DFT results

According to HSE06, Cu2ZnSnS4 (space group I-4) has a magnetic moment of 0.00 μB per atom.
At the PBE level, As2 Nd5 Te1 (space group I4/mcm) (remark: 4f moments left out) shows a magnetic moment of 0.05 μB per atom.
At the r²SCAN+rVV10 level, cryolite-type Na3YCl6 shows a magnetic moment of 0.00 μB per atom.
According to r²SCAN, NbNSe (space group Pmmn) has a magnetic moment of 0.00 μB per atom.
According to r²SCAN, Cu3 Lu1 Mn4 O12 (space group Im-3) has a magnetic moment of 0.50 μB per atom.
According to r²SCAN+rVV10, I3 K1 Sn1 (space group P4/mbm) has a magnetic moment of 0.00 μB per atom.
At the PBE level, C3 La2 O9 (space group Amm2) shows a magnetic moment of 0.00 μB per atom.
According to r²SCAN, Be1 Ru1 (space group P6_3/mmc) has a magnetic moment of 0.00 μB per atom.
According to r²SCAN, Ag2 C4 Cd1 N4 (space group P2/m) has a magnetic moment of 0.00 μB per atom.
At the r²SCAN+U level, I4 Mn1 Na1 Rb1 (space group I-4) (remark: the magnetic order is undecided) shows a magnetic moment of 0.00 μB per atom.
According to r²SCAN, Cu3 Hf4 La1 O12 (space group Im-3) (remark: the magnetic order is undecided) has a magnetic moment of 0.10 μB per atom.
At the r²SCAN level, Eu1 Hg3 (space group P6_3/mmc) shows a magnetic moment of 0.00 μB per atom.
At the PBE level, Gd4Fe9Co5 (space group R-3m) shows a magnetic moment of 0.10 μB per atom.
According to PBE+U, As1 Fe1 Mn1 O5 (space group C2/c) has a magnetic moment of 0.00 μB per atom.
According to r²SCAN+U, Ba1 F3 Mn1 (space group Pm-3m) has a magnetic moment of 0.00 μB per atom.
According to PBEsol, Ca2 Ga1 Ge1 Pd4 (space group Pmn2_1) has a magnetic moment of 0.00 μB per atom.